Calculated properties

crystal & symmetry & system & method & computed lowest direct band-gap energy E$_{dir}$ [eV] \\
\hline
Na$_{3}$TaF$_{8}$ & C2/c, monoclinic & -2% biaxial strain in the (100) plane & B1WC & 6.873 \\